{"formula": "Sr2SnO4", "sg": "No. 138", "case": "uniaxial strain ε = +0.5% along [001]", "xc": "DFT-HSE06", "mean transverse strain [%]": -0.176}
{"formula": "Cu3AuS2", "sg": "No. 155", "case": "uniaxial strain ε = +3% along [0001]", "xc": "DFT-r2SCAN", "mean transverse strain [%]": -0.595}
{"formula": "ordered Cd0.25Hg0.75S", "sg": "No. 160", "case": "uniaxial strain ε = +0.8% along [1-100]", "xc": "DFT-r2SCAN", "mean transverse strain [%]": -0.301}
{"formula": "NiAgGa4", "sg": "No. 123", "case": "uniaxial strain ε = -2% along [001]", "xc": "DFT-r2SCAN", "mean transverse strain [%]": 0.835}